DFT results

- ordered Ba0.25Sr0.75O2 [Pmm2, no. 25], applied [001]–[100] shear of +3.38%: r2SCAN median energy of the optical transitions 9.926 eV, energy relative to the unstrained cell 2.370 meV/atom, shear stress 1.216 GPa
- Mg2AsN3 [Cmc21, no. 36], applied [100]–[001] shear of +1.12%: HSE06+BSE median energy of the optical transitions 7.807 eV
- cinnabar-type cadmium telluride: SCAN+rVV10 median energy of the optical transitions 3.536 eV
- CuAsN2 [Fdd2, no. 43], I-4-ordered: HSE06 median energy of the optical transitions 6.152 eV
- CaPbP2O8 [C2/c]: r2SCAN median energy of the optical transitions 9.899 eV
- KNbO3 (potassium niobate) [Pm-3m, no. 221], under uniaxial strain of +1% in the [001] direction: r2SCAN median energy of the optical transitions 5.445 eV, energy relative to the unstrained cell 1.412 meV/atom, uniaxial stress, positive in tension 3.782 GPa
- chalcopyrite magnesium silicon arsenide, applied [100]–[001] shear of +0.75%: PBEsol median energy of the optical transitions 3.859 eV, energy relative to the unstrained cell 0.168 meV/atom, shear stress 0.307 GPa
- gamma-silicon nitride [Fd-3m, no. 227], +1.5% (111) biaxial strain: TM median energy of the optical transitions 9.971 eV, energy relative to the unstrained cell 9.027 meV/atom, mean in-plane stress, positive in tension 11.74 GPa